[r2SCAN meta-GGA] zinc-blende GaAs (F-43m), Ir-on-Ga substitution, in the q = +2 charge state (remark: such values missed their lab check; one k-point can split like atoms by about 0.3 eV): initial-state contribution to the As 3d XPS binding-energy shift from the pristine crystal, averaged over 4 atoms 2.4 Å from the defect centre = 0.92 eV
[r2SCAN meta-GGA] zinc-blende AlAs (F-43m), Be on Al's site next to Te on As's site, charge 0 (remark: such values missed their lab check; one k-point can split like atoms by about 0.3 eV): initial-state contribution to the As 3d XPS binding-energy shift from the pristine crystal, averaged over 3 atoms 2.9 Å from the defect centre = -0.24 eV